DFT results

We ran rev-vdW-DF2 on GaMe3 adsorbed on bare TaC(100) (coverage 0.78 per nm², intact) and found that its shortest Ga-C bond length between adsorbate and surface is 2.15 Å.